HSE06 hybrid DFT gives a tungsten substitutional on hafnium (WHf) in monoclinic hafnium oxide (#14) (charge +1, spin 1/2, about C1 symmetry, nucleus: Hf with 7 O at 2.03 to 2.23 Å, 3.92 Å from the atom with the most spin) (remark: hardly checked against measurements for such a metal; the isotropic part lacks core polarization) a smallest-magnitude principal value of the ¹⁷⁷Hf hyperfine tensor of 5.07 MHz, a ¹⁷⁷Hf HFC principal value A_ii (second largest in magnitude) of 5.20 MHz and a ¹⁷⁷Hf HFC principal value A_ii (greatest in magnitude) of 6.20 MHz.